crystal	space group	case	functional	remark	result	experimental value
Y3ScAl4O12	Pm	-	r2SCAN+D3(BJ)-ATM	-	electron band mass 4.79 m₀	-
SrNi4Ga2	I4/mcm	(101) slab, 10.5 Å thick	GGA-PBEsol	-	density of states N(E) averaged over approximately EF ± 0.2 eV 0.747 states/eV per atom	-
HfMoN2	P312	Bi_{Mo} (site 3 of 3), sublattice concentration 1/9	PET-MAD-S 1.6 (machine-learned potential)	-	substitution energy E_sub 5.19 eV	-
BaSr5O6	C2/m	(010) slab, 11.0 Å thick	GGA-PBEsol	-	electron affinity χ 1.35 eV	-
V6Mo2Mn	C2/m	(001) slab, 6.3 Å thick	r²SCAN	-	surface energy γ 3.25 J/m2	-
MgZn2	C2/c	(001) slab, 9.7 Å thick	r²SCAN	-	theoretical energy band gap 0.00 eV	bulk MgZn2 (P63/mmc): band gap 0 eV (metallic, no gap)
Ba2Ta2O7	Cmcm	V_{Ba}⁰ (12-fold site), vs. pure elements, 44 atoms/cell	PET-OMat-S+D3(BJ) (machine-learned potential)	-	E_form 8.24 eV	-
RhIr2Te6	C2/m	-	HISS	-	density of states N(E) averaged over approximately EF ± 0.4 eV 0.169 states/eV per atom	-
Pb3CdSSe3	Cm	-	r²SCAN	-	enthalpy of formation -0.67 eV atom⁻¹	-
AuAg	Imma	(001) slab, 12.1 Å thick	r²SCAN	-	density of states N(E) averaged over approximately EF ± 0.2 eV 0.293 states/eV per atom	-
Hg2ZnTe3	I-4m2	-	GGA-PBEsol	-	theoretical energy band gap 0.00 eV	-
Pb4SeTe3	Pmmm	Sb_{Pb} (site 2 of 3), sublattice concentration 1/16	optB88-vdW	doubtful	substitution energy E_sub 1.27 eV	-
Ba2LaRh	P4/nmm	(101) surface, 8.0 Å film	GGA-PBEsol	-	WF 2.46 eV	-
SnTeS4	Pmn21	freestanding sheet, 4-layer	r2SCAN+D3(BJ)	-	cleavage energy Ecl 0.31 J/m2	-
HfV3C4	R-3m	(11-20) slab, 6.0 Å thick	HSE	doubtful: it includes the strain energy of another functional's geometry	surface energy γ 3.05 J/m2	-
Hf3ZrN3	R3m	-	r²SCAN	-	length of lattice vector a 3.205 Å; unit-cell edge length c 31.64 Å	-